We ran r²SCAN on model 2 of the Σ5(310) boundary in copper doped with oxygen at interstitial position 3 and found that its mean segregation energy ΔE_seg per point defect is -1.55 eV, its γ_GB is 0.0500 J/m^2, its grain boundary excess volume is 0.576 Å and its specific grain boundary resistance is 0.78 fΩ m².

We ran HSE06 + spin-orbit coupling on Si-site Se at the junction of amorphous Ti0.50Si0.50 with Si (sample no. 14, layer 2, site no. 2, local environment: 2 Ti, 3 Si) and found that its E_seg relative to the bulk is -2.03 eV and its change in electron Schottky barrier height is 0.248 eV.